First-principles data

Q: What does LAK + Landauer transport give for W-decorated Σ3 (111)[1-10] STGB of BCC Mo (substituting for Mo, 2.91 solute atoms per nm²) (remark: the same calculation in r2SCAN missed its lab check on pure metals' clean boundaries; the solute hardly binds there; the solute's site lies off the boundary plane; may not be converged)?
A: The specific resistance added to the clean boundary's is 0.014 fΩ m², the specific resistance is 0.821 fΩ m², the mean electron reflection probability is 48.8 % and the Landauer conductance per area is 0.5951 ×10¹⁵ S/m².